| compound | system | functional | remark | energy barrier for hopping into an adjacent Ta vacancy [eV] |
|---|---|---|---|---|
| amorphous Ru50Ta50 with one Ta atom replaced by Ir | site-averaged | PBEsol on r2SCAN geometries | not checked against measurements; a learned potential made the glass; only 1 site gave a value; sites were chosen for an easy hop of the host's atom | 1.43 |
| amorphous Ta50N32O18 with one Ta atom replaced by Re | site-averaged | PBEsol on r2SCAN geometries | not checked against measurements; a learned potential made the glass; sites were chosen for an easy hop of the host's atom | 1.88 |
| amorphous TaC with one Ta atom replaced by Ga | site-averaged | r2SCAN | not checked against measurements; a learned potential made the glass; some hops end in hardly any well; other atoms move most in some hops; some hops don't start from their lowest state; sites were chosen for an easy hop of the host's atom | 0.42 |